Computed values

YBiO₃ (space group Pna2₁, orthorhombic) by MACE-MPA-0 (machine-learned potential) -> formation enthalpy -2.5 eV per atom
TaMnFeSn (space group F-43m) by PBEsol -> formation enthalpy -0.2 eV per atom
ordered Cd₀.₆Zn₀.₄Te (space group I4̄m2, tetragonal) by HSE06 -> formation enthalpy -0.6 eV per atom
calcium peroxide (space group Pna2₁, orthorhombic) by SCAN (remark: doubtful: it includes the strain energy of another functional's geometry) -> formation enthalpy -2.2 eV per atom [lab value: CaO2 (I4/mmm): formation enthalpy = -157.5 kcal/mol]
NbTaCu₃O₈ (space group P1, triclinic) by r2SCAN (remark: not the ground state) -> formation enthalpy -1.9 eV per atom
Mo₃Ta₂S₁₀ (space group Cm, monoclinic) by rev-vdW-DF2 (remark: doubtful: it includes the strain energy of another functional's geometry) -> formation enthalpy -1.2 eV per atom
GaNiZr₄ (space group P4/mcc, tetragonal) by LDA (remark: doubtful: it includes the strain energy of another functional's geometry) -> formation enthalpy -0.4 eV per atom
PtRuCo₅Nb₅ (space group Imm2, orthorhombic) by HSE06 (remark: doubtful: it includes the strain energy of another functional's geometry) -> formation enthalpy -0.3 eV per atom
ZrTi2PdSi4 (space group Pm) by PBEsol -> formation enthalpy -0.7 eV per atom
WTiB₂ (space group Amm2, orthorhombic) by MS-B86bl (remark: doubtful: it includes the strain energy of another functional's geometry) -> formation enthalpy -0.8 eV per atom
Al₃Co (space group P4₂/mnm, tetragonal) by LDA (remark: doubtful: it includes the strain energy of another functional's geometry) -> formation enthalpy -0.4 eV per atom [lab value: Al3Co (phase not stated): formation enthalpy = -36.4 kcal/mol (298 K)]
Pd₂Pt₈Rh (space group C2/m, monoclinic) by PBEsol -> formation enthalpy 0.0 eV per atom
TlInCl6 (space group C2) by BEEF-vdW -> formation enthalpy -1.0 eV per atom
TaCaBa₂O₆ (space group C2/m, monoclinic) by PBEsol -> formation enthalpy -2.9 eV per atom
AcCN₂F (space group P2₁/m, monoclinic) by SevenNet-0 (machine-learned potential) -> formation enthalpy -1.8 eV per atom
ordered Cd₀.₂Hg₀.₈S₀.₄Se₀.₆ (space group Imm2, orthorhombic) by r2SCAN+D3(BJ)+SOC (remark: doubtful: it includes the strain energy of another functional's geometry) -> formation enthalpy -0.4 eV per atom
CuIn2Sb2 (space group P21/c) by r2SCAN -> formation enthalpy 0.0 eV per atom
Sb₂AsSe₂ (space group C2/m, monoclinic) by r2SCAN (remark: doubtful: it includes the strain energy of another functional's geometry) -> formation enthalpy -0.2 eV per atom
strontium hafnate (space group Ima2, orthorhombic) by SCAN (remark: doubtful: it includes the strain energy of another functional's geometry) -> formation enthalpy -3.6 eV per atom [lab value: SrHfO3 (Pnma): formation enthalpy = -426.26 kcal/mol (298 K)]
ordered Pd₄Te₀.₅S₀.₅ (space group P4̄, tetragonal) by HSE06 -> formation enthalpy -0.4 eV per atom
Sn₆Au₂NiPd (space group P2₁/c, monoclinic) by N12 (remark: doubtful: it includes the strain energy of another functional's geometry) -> formation enthalpy -0.3 eV per atom
GaIn₂Zr (space group I4/mmm, tetragonal) by PBEsol -> formation enthalpy -0.4 eV per atom
CoRhAs2P2 (space group Pc) by PBEsol -> formation enthalpy -0.6 eV per atom
Cd₂Re₃Mn₃Ge₄ (space group Cmmm, orthorhombic) by PBEsol -> formation enthalpy 0.2 eV per atom
Mg2CdO3 (space group Cc) by PBEsol -> formation enthalpy -2.1 eV per atom
InZnScMg (space group F4̄3m, cubic) by r2SCAN -> formation enthalpy -0.3 eV per atom
InLaGa (space group P-62m) by BEEF-vdW -> formation enthalpy -0.5 eV per atom
Ag₄Au₄Pd (space group I4/mmm, tetragonal) by r2SCAN+SOC (remark: doubtful: it includes the strain energy of another functional's geometry) -> formation enthalpy -0.1 eV per atom
ReWS₂Se₂ (space group Cm, monoclinic), atomically thin sheet, thickness 1 layer by MS-B86bl (remark: doubtful: it includes the strain energy of another functional's geometry) -> formation enthalpy -0.3 eV per atom
AgLaMg (space group P6̄2m, hexagonal) by PET-OMat-S (machine-learned potential) -> formation enthalpy -0.3 eV per atom
SnPbSr₂O₆ (space group P2₁/c, monoclinic) by r2SCAN+rVV10 -> formation enthalpy -2.3 eV per atom
ZrHf₂C₃ (space group I4/mmm, tetragonal) by HSE06 (remark: doubtful: it includes the strain energy of another functional's geometry) -> formation enthalpy -1.0 eV per atom